Computed values

compound; symmetry; case; method; remark; result
adsorbed Ni monomer at a type-B step (triangular microfacet) on Ag(111); -; -; r2SCAN+rVV10; this method missed its lab check on barriers; "migration barrier on the upper terrace, by hopping 0.066 eV; step-edge diffusion barrier (hopping along the step's foot) 0.313 eV; interlayer hopping barrier Ea, upper step edge → lower terrace 0.421 eV; ES barrier for descent by hopping, E_saddle(step) − E_saddle(terrace) 0.358 eV; energy barrier for an adatom at the upper step edge to descend by exchange with a step-edge atom 0.082 eV; Ehrlich–Schwöbel barrier via atomic exchange (saddle-point energy at the step minus that on the terrace) 0.020 eV"
AlN in the flat-layer P6_3/mmc-type hexagonal structure (planarity imposed), with Ca on 4.17% and Ge on 4.17% of cation sites; -; stress-free, one quasi-random Al44Ca2Ge2N48 cell; r2SCAN+rVV10; not checked against measurements; "a-axis length 3.318 Å; c-axis length 4.186 Å"
amorphous In-Ga-Zn oxide (In:Ga:Zn = 4:1:1); -; "In atom (bonded to 5 O and 1 H; to 6 O without the defect; 2.09 Å from the defect) at an O vacancy holding one H (charge +1; as H on metal; the missing O was bonded to 2 In, 1 Ga and 1 Zn; nearest metals Ga at 1.9 Å, In at 2.3 Å, Zn at 2.5 Å, In at 2.7 Å and In at 3.9 Å)"; r²SCAN; "not checked against measurements; a learned potential made the glass; without the cell's charged background, about 0.2 eV higher per unit of positive charge; with the core hole its sign may differ"; "In 1s binding energy shift in the initial-state approximation, relative to the In mean in the pristine film 0.81 eV; In 1s binding energy shift in the initial-state approximation, relative to the same atom without the defect 0.38 eV"
Si dangling bond (backed by three Si) with added SH near the Si2N2O/Si(001) interface; -; 1.0 Å into the Si from interface 2; HSE; "one site in one model; shallow levels aren't counted; a lower structure may be missing; its depth differs with its charge"; thermodynamically stable charge state across the entire band gap of Si 0.00 e
Ni2Si; Pnma; Li migration by the interstitial mechanism, axes b < a < c; optB86b-vdW on r2SCAN geometries; not checked against measurements; "energy barrier for migration parallel to [010] 0.61 eV; activation energy for migration within the (100) plane 0.83 eV; 3D migration barrier 1.02 eV; formation energy of the highest transition state for Li migration, referenced to bulk Li 3.18 eV"
surface reaction RuO(chd)(ads) → RuO(ads) + chd(ads) on Ru(0001); -; chd: 1,3-cyclohexadiene; rev-vdW-DF2; the barrier may be too low, as DFT didn't follow the whole path; "Ru–C distance in the transition state, breaking bond 3.01 Å; ν_imag of the transition state (magnitude, slab frozen) 72 1/cm; q_ads(TS), net Bader charge -0.76 e; ZPE correction to Ea,fwd -0.02 eV"
α-cristobalite SiO2(101) surface with 4.9 single silanol groups/nm²; -; "reaction Si-O-H* + Ti(OMe)4 → Si-O-Ti(OMe)3* + MeOH (next cycle's ligand exchange; following O-H* + SiCl4 → O-SiCl3* + HCl and then O-SiCl3* + H2O → O-SiCl2(OH)* + HCl and then O-SiCl2(OH)* + H2O → O-SiCl(OH)2* + HCl and then O-SiCl(OH)2* + H2O → O-Si(OH)3* + HCl; the grafted Si is bonded to one O of the surface), 1.63 nm² cell"; HSE06-D3(BJ)//r2SCAN+rVV10; not checked against measurements; "E_ads before reaction (negative = bound) -1.24 eV; reaction energy from separated reactants to separated products -0.63 eV; final-state energy with the by-product desorbed, referenced to the isolated reactants (best site found) -0.77 eV; reaction energy from isolated reactants to adsorbed products (before desorption) -1.28 eV; desorption energy of the gaseous byproduct 0.65 eV"
TaN; P-6m2; Os migration by the vacancy mechanism, on Ta's site, paired with a vacancy of Ta; PBEsol on r2SCAN geometries; not checked against measurements; solute–vacancy binding energy (positive = attractive) 1.69 eV